Q: What does r2SCAN-D4//ωB97X-D3(BJ) give for the gas-phase reaction C6H5NH2 + Si(NH2)4 → NH3 + Si(NH2)3(NHC6H5) (second reactant: a molecular model of an amino group; surface modeled: silicon nitride) (remark: not checked against measurements)?
A: The activation enthalpy at 298 K relative to the separated reactants on the singlet surface is 100.1 kJ/mol.

Task: estimate the harmonic transition-state theory on RPBE//rev-vdW-DF2 result for AlH–N(CH₃)₂ bond cleavage in adsorbed AlH(N(CH₃)₂), leaving AlH* and N(CH₃)₂*, on the Al/Ni-terminated (110) surface of NiAl.
Answer: log10 k_fwd (s⁻¹) at 200 °C 0.9, log10 k_fwd (s⁻¹) at 300 °C 3.0, log10 k_fwd (s⁻¹) at 400 °C 4.4 and log10 of the site-normalized backward rate constant in s⁻¹ at unit coverages, 300 °C 9.8